Formula	Space group	System	Method	Remark	Result
Ru3Sr2O8	C2/m	-	DFT-PBEsol	-	net magnetization 0.09 μB/atom
Pt3Pd5Ru	Imm2	-	PET-OMat-S (machine-learned potential)	-	cell volume per atom 15.2 Å³/atom
SnAg3Se3	R-3	neutral Se on the Sn site, vs. pure elements, 28 atoms/cell	DFT-HSE06	doubtful: it includes the strain energy of another functional's geometry	E_form 2.17 eV
SnGe2	Cmcm	-	rVV10	-	DOS near E_F (about ±0.4 eV) 0.204 states/eV per atom
VMo3Te8	Pmm2	-	r2SCAN+rVV10	-	unit-cell parameter a 3.549 angstrom; unit-cell edge length b 14.05 angstrom; unit-cell edge length c 6.180 angstrom
Mg4FeRh5	P4/mmm	-	DFT-HSE06	doubtful: it includes the strain energy of another functional's geometry	formation energy -0.62 eV atom⁻¹
ZrHfN2O	I4mm	-	DFT-PBEsol	doubtful: it relaxed to a cell whose proportions differ from the given one's by over 8%	formation energy referenced to the I4/mmm phases of Zr2N2O and Hf2N2O 1.168 meV atom⁻¹
SnCo3Ta2	-	(10-10) slab, roughly 13 angstroms thick, using the ordered phase's crystallographic axes	DFT-HSE06	-	calculated VBM–CBM gap 0.00 eV
K2NiF4-type Ca2SiO4	-	-	DFT-HSE06	-	calculated width of the largest electronic gap close to E_F 6.147 eV; calculated highest occupied to lowest unoccupied eigenvalue gap 6.147 eV
Ir2TaZrSi2	P2_1/m	-	r2SCAN+SOC	-	DOS near E_F (about ±0.4 eV) 0.445 states/eV per atom
LiNaTe(100) surface	P4/nmm	6.7 Å thick	r2SCAN+rVV10	-	E_vac − E_CBM 2.71 eV
Hg3Cd3MgS7	Cm	-	PET-OMat-S (machine-learned potential)	-	isotropic shear modulus μ (Hill approximation) 17.29 GPa; isotropic Young's modulus in the Voigt–Reuss–Hill (VRH) scheme 46.69 GPa; Poisson's ratio (Hill) 0.350
ZnHg7Te8	Amm2	Al substituting for Hg (site 2 of 4), substituted fraction x = 1/14	r2SCAN+SOC	doubtful: it includes the strain energy of another functional's geometry	energy of substitution -0.03 eV
ZnPt2ScSr(100) surface	I-4m2	6.3 Å thick	r2SCAN+SOC	-	DOS near E_F (about ±0.2 eV) 0.454 states/eV per atom
zircon VGdO4	-	W substituting for vanadium, W doping level: 25%	DFT-PBEsol	doubtful	net spin magnetization integrated over the cell 27.39 μB; largest on-site spin moment 6.772 μB
SrMoO3	Imma	-	DFT-r2SCAN	-	cell volume per atom 12.6 Å³/atom
Fr2Tl3I5	C2/m	(010) surface, 10.1 Å film	HSEsol	-	calculated E_g (direct) 3.685 eV
MnCr2Se4	P-1	-	TASK	-	largest on-site spin moment 4.333 μB
Al3Pt2Rh(110) surface	P4/mmm	10.3 Å thick	v2-sregTM	-	workfunction 4.91 eV
MnCoGa	I4mm	-	PET-OMat-S (machine-learned potential)	-	lowest q = 0 optical phonon frequency ν_opt (minus sign if imaginary) 193.6 cm^-1
TaKO3(11-20) surface	R-3	8.1 Å thick	DFT-PBEsol	-	E_vac − E_VBM 6.56 eV
VNb2Si2(100) surface	P4/mbm	13.0 Å thick	r2SCAN+SOC	-	calculated VBM–CBM gap 0.00 eV
Cu3RuNi2Co	Imm2	-	DFT-PBEsol	-	DOS near E_F (about ±0.4 eV) 1.130 states/eV per atom; spin polarisation of the electronic states near the Fermi level -36.24 %; largest on-site spin moment 1.629 μB; formation energy referenced to the Imm2 phases of CoNi3Cu3 and CoRu3Cu3 58.32 meV atom⁻¹
Rh2NiO4	I4_1/amd	-	DFT-r2SCAN	doubtful: the run may have ended in a false, metastable or unconverged electronic or spin state	DOS near E_F (about ±0.4 eV) 0.368 states/eV per atom; spin polarisation of the electronic states near the Fermi level -93.39 %
BeCdSe2	Pmn21	(100) surface, 5.8 Å film	WC	doubtful: it includes the strain energy of another functional's geometry	surface energy 0.52 J m⁻²
Bi2Te	P-3m1	Sn substituting for Bi (site 2 of 3), substituted fraction x = 1/24	SOGGA	doubtful: it includes the strain energy of another functional's geometry	energy of substitution -0.44 eV
HgGa7P4As4	P1	mid pair	MS1	-	calculated highest occupied to lowest unoccupied eigenvalue gap 0.000 eV
Sn4Ge9Si3	P1	-	DFT-HSE06	-	calculated width of the largest electronic gap close to E_F 0.423 eV; calculated highest occupied to lowest unoccupied eigenvalue gap 0.423 eV
Ti2TaBa3O9	P-3m1	-	DFT-PBEsol	-	cell volume per atom 12.9 Å³/atom
Pd7ScSr2P3	I-4m2	Ba substituting for Sr, substituted fraction x = 1/4	r2SCAN+SOC	-	DOS near E_F (about ±0.4 eV) 0.410 states/eV per atom
Bi2RhTi4	C2/c	neutral Ti vacancy, vs. pure elements, 28 atoms/cell	DFT-r2SCAN	-	E_form 1.73 eV
FeAl3Si2	Pbcn	Ga substituting for Si, 1 in 8	MACE-MPA-0 (machine-learned potential)	-	energy of substitution 0.06 eV